crystal; symmetry; method; imaginary part of the dielectric constant due to interband transitions at 3 eV; imaginary part of the dielectric constant due to interband transitions at 5 eV
Ag5SF2; Cm; r2SCAN; 6.8; 3.8